DFT results

With optB88-vdW, we obtain for MnCoAlSi (space group F-43m) (-0.75% uniaxial strain parallel to [111]) (remark: doubtful) a density of electronic states g(E) within roughly 0.2 eV on either side of the Fermi level of 0.680 states/eV per atom.

With LDA, we obtain for MgSnS₂ (space group P4/mmm) a density of electronic states g(E) within roughly 0.2 eV on either side of the Fermi level of 0.066 states/eV per atom.

With PBEsol, we obtain for TiNbCu₂ (space group Pmm2) a density of electronic states g(E) within roughly 0.2 eV on either side of the Fermi level of 0.729 states/eV per atom and a Fermi velocity averaged over the Fermi surface of 3.765 10⁵ m/s.

With PBE+D3, we obtain for B₂NAs (space group Cmm2) (in the B₂NP lattice) a density of electronic states g(E) within roughly 0.2 eV on either side of the Fermi level of 0.043 states/eV per atom.

Calculations on α-scandium with PBE yield a density of electronic states g(E) within roughly 0.2 eV on either side of the Fermi level of 2.005 states/eV per atom, a Fermi velocity averaged over the Fermi surface of 2.318 10⁵ m/s, a free-carrier plasma energy averaged over all directions of 3.771 eV, an ab-plane unscreened plasma frequency of 3.089 eV, a ħω_p,c of 4.856 eV and a product of resistivity and electron mean free path, averaged over directions of 9.033 10⁻¹⁶ Ω m².

Calculations on Ge₂Al₂Se₅ (space group P-3m1) with rVV10 yield a density of electronic states g(E) within roughly 0.2 eV on either side of the Fermi level of 0.030 states/eV per atom.

With PBEsol, we obtain for ordered W₀.₅Mo₀.₅N (space group P3m1) ((11-20) biaxial strain, ε = +1.5%) a density of electronic states g(E) within roughly 0.2 eV on either side of the Fermi level of 0.693 states/eV per atom.

With PBEsol, we obtain for Fe₃Co₂Ni (space group P-3m1) (in the Fe₃Co₂Pd lattice) a density of electronic states g(E) within roughly 0.2 eV on either side of the Fermi level of 1.251 states/eV per atom, a degree of spin polarisation around EF of -74.83 % and a largest single-site spin moment (m_max) of 2.806 μB.

With optB86b-vdW, we obtain for NbMo₃As₄ (space group Pm) ((001) biaxial strain, ε = +1%) a density of electronic states g(E) within roughly 0.2 eV on either side of the Fermi level of 0.565 states/eV per atom.

Calculations on Mn₂Fe₂N (space group Pmma) (+1.5% uniaxial strain parallel to [010]) with PBEsol (remark: doubtful) yield a density of electronic states g(E) within roughly 0.2 eV on either side of the Fermi level of 1.016 states/eV per atom, a degree of spin polarisation around EF of 19.37 %, a largest single-site spin moment (m_max) of 2.613 μB, an energy relative to the unstrained structure of 2.718 meV/atom and a uniaxial normal stress (compression negative) of 5.602 GPa.

With PBEsol, we obtain for ordered Ga₀.₅Al₀.₅ (space group R-3m) ((10-10) biaxial strain, ε = +1.5%) a density of electronic states g(E) within roughly 0.2 eV on either side of the Fermi level of 0.408 states/eV per atom and an average in-plane stress (σxx + σyy)/2 (tensile > 0) of 1.129 GPa.

Calculations on MgAgZnSn (space group F-43m) with r²SCAN yield a density of electronic states g(E) within roughly 0.2 eV on either side of the Fermi level of 0.433 states/eV per atom and a Fermi velocity averaged over the Fermi surface of 10.88 10⁵ m/s.